Calculated properties

| formula | space group | functional | cell volume per atom [Å³ per atom] |
|---|---|---|---|
| SrSbAs | P3m1 | r2SCAN+D3(BJ) | 29 |
| ScZn3 | P6_3/mmc | TPSS | 16 |
| Hg3Cd3SeTe5 | P3m1 | DFT-LDA | 32 |
| KIrTe2 | P-3m1 | GGA-PBEsol | 28 |